Compound  Case  Method  Remark  Result
MoSe2 (4 ML, layer sequence AbA BcB AbA BcB)  sites lettered from the bottom, anions in capitals  rev-vdW-DF2  not checked against measurements  difference in mean electrostatic potential at the atomic sites (layer 2 minus layer 1, counted from the bottom) -40.8 mV; difference in mean electrostatic potential at the atomic sites (layer 3 minus layer 2, counted from the bottom) 49.8 mV; difference in mean electrostatic potential at the atomic sites (layer 4 minus layer 3, counted from the bottom) -61.4 mV
4-layer-thick WS2 sheet with an AbA-BcB-CaC-AbA stacking arrangement  sites lettered from the bottom, anions in capitals  r2SCAN+rVV10  not checked against measurements  difference in mean electrostatic potential at the atomic sites (layer 2 minus layer 1, counted from the bottom) -46.4 mV; 2D electron density gained by layer 2 from layer 1 beneath it 1.60 ×10¹² cm⁻²; difference in mean electrostatic potential at the atomic sites (layer 3 minus layer 2, counted from the bottom) -54.6 mV; 2D electron density gained by layer 3 from layer 2 beneath it 1.68 ×10¹² cm⁻²; difference in mean electrostatic potential at the atomic sites (layer 4 minus layer 3, counted from the bottom) -60.4 mV; 2D electron density gained by layer 4 from layer 3 beneath it 1.70 ×10¹² cm⁻²
4-layer MoS2 nanosheet with AbA–BcB–CbC–AcA interlayer registry  sites lettered from the bottom, anions in capitals  optB86b-vdW  not checked against measurements  difference in mean electrostatic potential at the atomic sites (layer 2 minus layer 1, counted from the bottom) -50.3 mV; difference in mean electrostatic potential at the atomic sites (layer 3 minus layer 2, counted from the bottom) 0.0 mV; difference in mean electrostatic potential at the atomic sites (layer 4 minus layer 3, counted from the bottom) 50.3 mV
few-layer WSe2 (N = 4) stacked as AbA–BaB–AcA–CaC  sites lettered from the bottom, anions in capitals  rev-vdW-DF2 with spin-orbit coupling  not checked against measurements  difference in mean electrostatic potential at the atomic sites (layer 2 minus layer 1, counted from the bottom) 8.8 mV; difference in mean electrostatic potential at the atomic sites (layer 3 minus layer 2, counted from the bottom) -51.2 mV; difference in mean electrostatic potential at the atomic sites (layer 4 minus layer 3, counted from the bottom) -10.7 mV
5-layer stack of BN in Ab Ca Ab Ba Ab stacking  sites lettered from the bottom, anions in capitals  rev-vdW-DF2  not checked against measurements  difference in mean electrostatic potential at the atomic sites (layer 2 minus layer 1, counted from the bottom) -103.1 mV; difference in mean electrostatic potential at the atomic sites (layer 3 minus layer 2, counted from the bottom) 136.0 mV; difference in mean electrostatic potential at the atomic sites (layer 4 minus layer 3, counted from the bottom) 2.9 mV; difference in mean electrostatic potential at the atomic sites (layer 5 minus layer 4, counted from the bottom) -28.4 mV
a 4-layer stack of H-MoTe2 in AbA CaC BcB CbC stacking  sites lettered from the bottom, anions in capitals  optB86b-vdW  not checked against measurements  difference in mean electrostatic potential at the atomic sites (layer 2 minus layer 1, counted from the bottom) 63.6 mV; difference in mean electrostatic potential at the atomic sites (layer 3 minus layer 2, counted from the bottom) 55.5 mV; difference in mean electrostatic potential at the atomic sites (layer 4 minus layer 3, counted from the bottom) -7.2 mV
4-layer stack of InSe in AbbA CaaC AccA CaaC stacking  sites lettered from the bottom, anions in capitals  r2SCAN+rVV10  not checked against measurements  difference in mean electrostatic potential at the atomic sites (layer 2 minus layer 1, counted from the bottom) 14.9 mV; 2D electron density gained by layer 2 from layer 1 beneath it -0.42 ×10¹² cm⁻²; difference in mean electrostatic potential at the atomic sites (layer 3 minus layer 2, counted from the bottom) -1.3 mV; 2D electron density gained by layer 3 from layer 2 beneath it 0.03 ×10¹² cm⁻²; difference in mean electrostatic potential at the atomic sites (layer 4 minus layer 3, counted from the bottom) -13.4 mV; 2D electron density gained by layer 4 from layer 3 beneath it 0.11 ×10¹² cm⁻²